Q: What does DFT (r2SCAN) give for a Cu$_6$Mg$_2$Si$_3$(001) slab (Ibam, no. 72) (remark: perhaps lowered by a distortion)?
A: The specific surface energy is 0.93 J m⁻².

Q: What does r²SCAN+U give for hexagonal dysprosium manganite (P6$_3$cm, no. 185) (remark: 4f moments left out; the magnetic order is undecided)?
A: The largest local moment is 3.27 μ_B, the magnetisation μ$_{0M}$ is 0.25 T and the energy of the lowest non-ferromagnetic order relative to the ferromagnetic state is -17 meV per magnetic atom.

Q: What does G0W0 from r²SCAN give for Ca$_2$GeN$_2$ (P4$_2$/mbc, no. 135)?
A: The band narrowing at E$_F$ from r2SCAN to G0W0 is -10 %, the G0W0 occupied bandwidth (r2SCAN starting point) is 5.09 eV and the G0W0 quasiparticle weight at the Fermi level (r2SCAN starting point) is 0.71.

Q: What does DFT (r2SCAN) give for Ti$_2$Zr (P6/mmm, no. 191)?
A: The heat of formation is 0.03 eV atom⁻¹.